Simulation summary

With PBEsol, we obtain for PbGaF5 (C2/c) an energy of formation of -2.49 eV/atom.